DFT results

r²SCAN+rVV10 gives a short-circuited W(110)/Hf0.5Zr0.5O2(001)/W(110) capacitor with a polar Pca2_1 film (film 8 cation planes thick, ordered alloying, bcc W at the film's in-plane lattice constant, sharp monodomain, cubic fluorite reference for P, P oriented bottom to top, one O interstitial between cation planes 3 and 4 (bottom-up count), one per 79 Å², neutral supercell, planes counted from the interface at the tail of the polarization) (remark: not checked against measurements) a Fermi-level-referenced band shift from the defect at cation plane 1 of 0.01 eV, a Fermi-level-referenced band shift from the defect at cation plane 2 of -0.04 eV, a Fermi-level-referenced band shift from the defect at cation plane 3 of -0.06 eV, a Fermi-level-referenced band shift from the defect at cation plane 4 of -0.07 eV, a Fermi-level-referenced band shift from the defect at cation plane 5 of 0.00 eV and a Fermi-level-referenced band shift from the defect at cation plane 6 of 0.01 eV.